Computed values

r2SCAN+rVV10 gives C10H7Cu3I2N2S [C2/m, monoclinic] an average Bader charge of Cu of 0.46 e, an average Bader charge of C of 0.18 e, an average Bader charge of N of -1.31 e, an average Bader charge of H of 0.07 e, an average Bader charge of S of -0.21 e and an average Bader charge of I of -0.43 e.